Calculated properties

1. reactant complex of the gas-phase reaction CH3C(O)OH + Si(O)(OSiH3)2 → Si(OH)(OSiH3)2(OC(O)(CH3)), singlet; second reactant: a molecular model of a silanone, which is an Si=O; surface modeled: silica: ωB97M-V//ωB97X-D3(BJ) (remark: not checked against measurements) relative enthalpy at 298 K (vs. separated reactants) -124.8 kJ/mol
2. reactant complex of the gas-phase insertion Pt(MeCp)(CH3)3 + SiH2 → Pt(SiH2CH3)(MeCp)(CH3)2, S = 0: PBE0-D3(BJ)//ωB97X-D3(BJ) (remark: not checked against measurements) relative enthalpy at 298 K (vs. separated reactants) -39.7 kJ/mol
3. reactant-side complex along the gas-phase abstraction path from Zn(C$_{2}$H$_{5}$)$_{2}$ + OH to Zn(C$_{2}$H$_{4}$)(C$_{2}$H$_{5}$) + H$_{2}$O, spin-1/2 state: r²SCAN-D4//ωB97X-D3(BJ) (remark: not checked against measurements) relative enthalpy at 298 K (vs. separated reactants) -189.3 kJ/mol
4. entrance-channel complex of the gas-phase CH$_{3}$CH$_{2}$SH + Si(O)(OSiH$_{3}$)$_{3}$ → CH$_{3}$CHSH + Si(OH)(OSiH$_{3}$)$_{3}$ reaction, doublet; second reactant: a molecular model of a non-bridging oxygen, which is an Si-O radical; surface modeled: silica: PW6B95-D3(BJ)//ωB97X-D3(BJ) (remark: not checked against measurements) relative enthalpy at 298 K (vs. separated reactants) -73.7 kJ/mol
5. product complex (PC) for the ligand exchange TiBr$_{4}$(g) + AlH$_{3}$(g) → TiHBr$_{3}$(g) + AlH$_{2}$Br(g), S = 0: PW6B95-D3(BJ)//ωB97X-D3(BJ) (remark: not checked against measurements) relative enthalpy at 298 K (vs. separated reactants) -87.8 kJ/mol
6. the reactant complex of the gas-phase ligand exchange MoCl5 + SiH(CH3)3 → MoHCl4 + SiCl(CH3)3, doublet: r²SCAN-D4//ωB97X-D3(BJ) (remark: not checked against measurements) relative enthalpy at 298 K (vs. separated reactants) -40.4 kJ/mol
7. gas-phase complex formed between WO$_{2}$Cl$_{2}$ and NH$_{3}$ prior to the addition step that gives WO(NH$_{2}$)(OH)Cl$_{2}$, S = 0: ωB97M-V//ωB97X-D3(BJ) (remark: not checked against measurements) relative enthalpy at 298 K (vs. separated reactants) -81.7 kJ/mol
8. reactant complex of the gas-phase oxidative addition Ir(EtCp) + CH3CH2I → Ir(C2H5)(EtCp)I, spin triplet: ωB97M-V//ωB97X-D3(BJ) (remark: not checked against measurements; strong spin-orbit coupling is left out) relative enthalpy at 298 K (vs. separated reactants) -142.3 kJ/mol
9. reactant complex of the gas-phase abstraction Ni(dmap)2 + H → Ni(CH3N(CH3)CH2C(CH3)O)(dmap) + H2, doublet; dmap: 1-dimethylamino-2-propoxide: PW6B95-D3(BJ)//ωB97X-D3(BJ) (remark: not checked against measurements) relative enthalpy at 298 K (vs. separated reactants) -82.7 kJ/mol
10. reactant complex of the gas-phase reaction Hf(N(CH3)2)3Cp + cyclo[NHSiH2NHSiH2] → Hf(cyclo[NSiH2NHSiH2])(N(CH3)2)2Cp + HN(CH3)2, singlet; second reactant: a molecular model of a silazane ring of two Si; surface modeled: silicon nitride: r²SCAN-D4//ωB97X-D3(BJ) (remark: not checked against measurements; a structure keeps a stray imaginary mode) relative enthalpy at 298 K (vs. separated reactants) -39.4 kJ/mol
11. entrance-channel complex of the gas-phase HfI$_{4}$ + SiCl(OSiH$_{3}$)$_{3}$ → HfClI$_{3}$ + SiI(OSiH$_{3}$)$_{3}$ reaction, singlet; second reactant: a molecular model of a chloride; surface modeled: silica: PBE0-D3(BJ)//ωB97X-D3(BJ) (remark: not checked against measurements) relative enthalpy at 298 K (vs. separated reactants) -37.4 kJ/mol
12. intermediate species in the vapor-phase ligand exchange of Rh(CH$_{2}$CHCH$_{2}$)(CO)$_{2}$ with Al(CH$_{3}$)$_{3}$ producing Rh(CH$_{3}$)(CO)$_{2}$ and Al(CH$_{2}$CHCH$_{2}$)(CH$_{3}$)$_{2}$, singlet, both breaking and forming bonds present: PBE0-D3(BJ)//ωB97X-D3(BJ) (remark: not checked against measurements) relative enthalpy at 298 K (vs. separated reactants) -8.7 kJ/mol
13. gas-phase ligand-exchange intermediate (reactants AlCl3 + Al(CH3)3, products Al(CH3)Cl2 + Al(CH3)2Cl), singlet, with both the old and the new bonds: PBE0-D3(BJ)//ωB97X-D3(BJ) (remark: not checked against measurements) relative enthalpy at 298 K (vs. separated reactants) -132.4 kJ/mol
14. intermediate of the gas-phase ligand exchange ScCp2Cl + BH3 → ScHCp2 + BH2Cl, singlet, both breaking and forming bonds present: ωB97M-V//ωB97X-D3(BJ) (remark: not checked against measurements) relative enthalpy at 298 K (vs. separated reactants) -108.9 kJ/mol
15. reactant adduct in the vapor-phase ligand-exchange step PtF$_{6}$ + BH$_{3}$ → PtHF$_{5}$ + BH$_{2}$F, spin triplet: PBE0-D3(BJ)//ωB97X-D3(BJ) (remark: not checked against measurements; strong spin-orbit coupling is left out) relative enthalpy at 298 K (vs. separated reactants) -214.1 kJ/mol
16. reactant complex of the gas-phase abstraction Pt(MeCp)(CH3)3 + H → Pt(cyclo[C(CH2)CHCHCHCH])(CH3)3 + H2, spin-1/2 state: r²SCAN-D4//ωB97X-D3(BJ) (remark: not checked against measurements) relative enthalpy at 298 K (vs. separated reactants) 0.6 kJ/mol
17. initial complex formed between HfF$_{4}$ and CH$_{3}$OH in the gas phase before protolytic cleavage to Hf(CH$_{3}$O)F$_{3}$ and HF, S = 0: r²SCAN-D4//ωB97X-D3(BJ) (remark: not checked against measurements) relative enthalpy at 298 K (vs. separated reactants) -85.9 kJ/mol
18. pre-reaction complex of the gas-phase reaction MoOCl$_{4}$ + Si(OH)(OSiH$_{3}$)$_{3}$ → Mo(OSi(OSiH$_{3}$)$_{3}$)(OH)Cl$_{4}$, singlet; second reactant: a molecular model of a lone silanol; surface modeled: silica: PW6B95-D3(BJ)//ωB97X-D3(BJ) (remark: not checked against measurements) relative enthalpy at 298 K (vs. separated reactants) -74.2 kJ/mol
19. reactant complex of the gas-phase reaction Al(CH3CH(CH3)O)(CH3)2 + HOSiH2OSiH2OH → Al(OSiH2OSiH2OH)(CH3)2 + CH3CH(CH3)OH, singlet; second reactant: a molecular model of a pair of neighbouring silanols; surface modeled: silica: ωB97M-V//ωB97X-D3(BJ) (remark: not checked against measurements) relative enthalpy at 298 K (vs. separated reactants) -113.7 kJ/mol
20. product complex of the gas-phase protolysis CoCp2 + HCOOH → Co(HCOO)Cp + CpH, spin-1/2 state: ωB97M-V//ωB97X-D3(BJ) (remark: not checked against measurements) relative enthalpy at 298 K (vs. separated reactants) 7.8 kJ/mol
21. pre-reaction complex of the gas-phase oxidative addition Co(CO)$_{2}$(NO) + CH$_{3}$CH$_{2}$I → Co(C$_{2}$H$_{5}$)I(CO)$_{2}$(NO), S = 0: PW6B95-D3(BJ)//ωB97X-D3(BJ) (remark: not checked against measurements; spin-contaminated) relative enthalpy at 298 K (vs. separated reactants) -65.9 kJ/mol
22. an intermediate of the gas-phase ligand exchange BBr3 + AlH3 → BHBr2 + AlH2Br, singlet, with both the old and the new bonds: r²SCAN-D4//ωB97X-D3(BJ) (remark: not checked against measurements) relative enthalpy at 298 K (vs. separated reactants) -117.0 kJ/mol
23. product complex of the gas-phase silylation Ir(EtCp)(chd) + SiH4 → Ir(SiH3)(chd) + EtCpH, singlet; EtCpH: 1-ethylcyclopentadiene, chd: 1,3-cyclohexadiene: PBE0-D3(BJ)//ωB97X-D3(BJ) (remark: not checked against measurements) relative enthalpy at 298 K (vs. separated reactants) -34.4 kJ/mol
24. reactant-complex minimum on the gas-phase potential energy surface for Si(CH$_{3}$)$_{3}$(OCH$_{3}$) + Si(OH)(OSiH$_{3}$)$_{3}$ → Si(CH$_{3}$)$_{3}$(OSi(OSiH$_{3}$)$_{3}$) + CH$_{3}$OH, singlet; second reactant: a molecular model of a lone silanol; surface modeled: silica: PBE0-D3(BJ)//ωB97X-D3(BJ) (remark: not checked against measurements) relative enthalpy at 298 K (vs. separated reactants) -45.5 kJ/mol
25. reactant complex of the gas-phase reaction Mo(MeCp)(CO)(NO) + Si(OH)2(OSiH3)2 → MoH(OSi(OH)(OSiH3)2)(MeCp)(CO)(NO), singlet; second reactant: a molecular model of a geminal silanol; surface modeled: silica: PW6B95-D3(BJ)//ωB97X-D3(BJ) (remark: not checked against measurements) relative enthalpy at 298 K (vs. separated reactants) -162.0 kJ/mol
26. intermediate of the gas-phase ligand exchange Pt(acac)2 + Si2H6 → PtH(acac) + CH3C(O)CHC(CH3)OSiH2SiH3, singlet, whose only reacting bonds are the old Pt-O and the new Pt-H; acac: acetylacetonate: PW6B95-D3(BJ)//ωB97X-D3(BJ) (remark: not checked against measurements) relative enthalpy at 298 K (vs. separated reactants) -36.1 kJ/mol
27. the product complex of the gas-phase ligand exchange NbBr5 + AlI3 → NbBr4I + AlBrI2, singlet: PBE0-D3(BJ)//ωB97X-D3(BJ) (remark: not checked against measurements) relative enthalpy at 298 K (vs. separated reactants) -94.1 kJ/mol
28. the product complex of the gas-phase protolysis Nb((CH3)3CN)(N(CH3)2)3 + HCOOH → Nb((CH3)3CN)(N(CH3)2)2(HCOO) + HN(CH3)2, singlet: PW6B95-D3(BJ)//ωB97X-D3(BJ) (remark: not checked against measurements) relative enthalpy at 298 K (vs. separated reactants) -154.3 kJ/mol
29. reactant complex of the gas-phase reaction HfCpCl3 + Si(OH)2(OSiH3)2 → Hf(OSi(OH)(OSiH3)2)Cl3 + CpH, singlet; second reactant: a molecular model of a geminal silanol; surface modeled: silica: PW6B95-D3(BJ)//ωB97X-D3(BJ) (remark: not checked against measurements) relative enthalpy at 298 K (vs. separated reactants) -69.5 kJ/mol
30. reactant adduct in the vapor-phase ligand-exchange step Ga(C2H5)3 + AlCl3 → Ga(C2H5)2Cl + Al(C2H5)Cl2, singlet: r²SCAN-D4//ωB97X-D3(BJ) (remark: not checked against measurements) relative enthalpy at 298 K (vs. separated reactants) -44.4 kJ/mol
31. intermediate species in the vapor-phase ligand exchange of VOCl$_{3}$ with BH$_{3}$ producing VH(O)Cl$_{2}$ and BH$_{2}$Cl, singlet, both breaking and forming bonds present: PBE0-D3(BJ)//ωB97X-D3(BJ) (remark: not checked against measurements) relative enthalpy at 298 K (vs. separated reactants) -64.5 kJ/mol
32. reactant complex of the gas-phase oxidative addition Ir(Me-amd)(CO)2 + HCl → IrH(Me-amd)Cl(CO)2, singlet; Me-amd: N,N'-dimethylacetamidinate: ωB97M-V//ωB97X-D3(BJ) (remark: not checked against measurements) relative enthalpy at 298 K (vs. separated reactants) -30.3 kJ/mol